## Ru3Mo (P-6m2), tin dissolved at low concentration
DFT-r2SCAN results
heat of solution of Sn: 0.17 eV
heat of solution of Sn at saturation: 0.39 eV
change of volume by one atom of Sn: 5.9 Å³

## Co3FeB4 (Pm), tin dissolved at low concentration
DFT-r2SCAN results
heat of solution of Sn: 4.32 eV
heat of solution of Sn at saturation: 4.32 eV
change of volume by one atom of Sn: 9.3 Å³

## Ta2ZrN (P4/nmm), tin dissolved at low concentration
DFT-r2SCAN results
heat of solution of Sn: 0.34 eV
heat of solution of Sn at saturation: 1.22 eV
change of volume by one atom of Sn: 2.7 Å³

## Zr4C3 (C2/m), tin dissolved at low concentration
DFT-r2SCAN results
heat of solution of Sn: 2.34 eV
heat of solution of Sn at saturation: 3.74 eV
change of volume by one atom of Sn: 23.2 Å³

## A15 Nb3Si (Pm-3n), dilute Sn solute
DFT-r2SCAN results
heat of solution of Sn: -1.15 eV
heat of solution of Sn at saturation: -0.25 eV
change of volume by one atom of Sn: 8.8 Å³

## AlNb3C (Cmcm), tin dissolved at low concentration
DFT-r2SCAN results
heat of solution of Sn: -0.08 eV
heat of solution of Sn at saturation: 0.29 eV
change of volume by one atom of Sn: 5.0 Å³

## Ir3Co (I4/mmm), tin dissolved at low concentration
DFT-r2SCAN results
heat of solution of Sn: 0.37 eV
heat of solution of Sn at saturation: 0.88 eV
change of volume by one atom of Sn: 8.1 Å³